First-principles data

According to PBEsol on HSE06 geometries, a substitutional Bi impurity at the Al site in α-Al2O3 (charge +1, spin 1/2, about C3 symmetry, nucleus: Al with 6 O at 1.82 to 2.00 Å, 3.43 Å from the atom with the most spin, mean of 3 alike) has a quadrupole coupling eQVzz/h of ²⁷Al of -4.53 MHz and a net spin on the atom (in its Voronoi cell) of 0.000 electrons. At the r2SCAN on HSE06 geometries level, the Ir$_{\mathrm{Al}}$ defect in AlN (charge 0, spin 1, about C3v symmetry, nucleus: Al with 4 N at 1.88 to 1.91 Å, 3.21 Å from the atom with the most spin, mean of 3 alike) shows a quadrupole coupling eQVzz/h of ²⁷Al of 2.70 MHz and a net spin on the atom (in its Voronoi cell) of 0.005 electrons.